Calculated properties

AlGa₂N₃ (P3m1); DFT-PBE; V/N: 11.4 Å³ per atom
PdCoF₄ (Cmmm), lattice fixed to that of CoNiF₄; DFT-PBE (remark: doubtful); electronic density of states near the Fermi level (within about 0.2 eV): 1.026 states/eV per atom; spin polarisation in the vicinity of the Fermi level: -60.82 %
PbSe, isolated sheet; DFT (LDA); electron affinity: 3.46 eV
ZrHfGe₂O₈ (P422); DFT-PBE; computed direct band gap: 3.762 eV
MoNbCN (P3m1); MACE-MPA-0 (machine-learned potential) (remark: without LO-TO splitting); maximum zone-center phonon frequency (no LO-TO splitting): 497 cm^-1
Mn3Si (Fm-3m); DFT-PBEsol (remark: doubtful); electronic density of states near the Fermi level (within about 0.2 eV): 0.934 states/eV per atom; average Fermi velocity: 1.820 10⁵ m/s; spin polarisation in the vicinity of the Fermi level: 74.25 %; maximum local spin moment: 2.192 μB [experiment: ordered moment 2 μB (Heusler type, for Mn, Mn I site, approximate)]
HfZr3Si4 (Pm); DFT (LDA); theoretical density: 6.943 g cm⁻³; avg. NN distance r_NN: 2.570 angstrom; lattice parameter along the a axis: 6.882 angstrom; lattice parameter b: 3.749 angstrom; unit cell dimension c: 10.47 angstrom; conventional unit-cell parameter β: 90.00 deg
Sn₂Si₆C₇Ge (P3m1); r²SCAN+rVV10 (remark: doubtful: it includes the strain energy of another functional's geometry); enthalpy of formation: 0.20 eV atom⁻¹
β-Si₃N₄, uniaxially strained by -3% along [1-100]; PBE0@PBE; computed direct band gap: 6.591 eV [experiment: unstrained Si3N4 (c (cubic), Fd-3m): band gap 4.8 eV]
AuMn (Pm-3m), on the lattice of VMn; SevenNet-l3i5 (machine-learned potential); polycrystalline longitudinal elastic wave velocity v_l: 6.741 km/s; transverse sound velocity v_t of the polycrystalline aggregate: 2.751 km/s; θ_D from elastic constants: 406.2 K
GaBNAs (P3m1); DFT-PBEsol; lowest optical phonon frequency at Γ (imaginary shown as negative): 109.9 cm^-1
WC-type MoN; PW91; electronic density of states near the Fermi level (within about 0.2 eV): 0.564 states/eV per atom; average Fermi velocity: 6.063 10⁵ m/s